Computed values

HgZn3S4 (space group P3m1) by HSE06@PBE => calculated band gap 1.92 eV